DFT results

2H-MoS2, Mn dopant on a Mo site / r2SCAN+rVV10 / shortest Mn–S separation, defect charge 0 2.29 Å / displacement of Mn from the lattice site in charge state 0 0.12 Å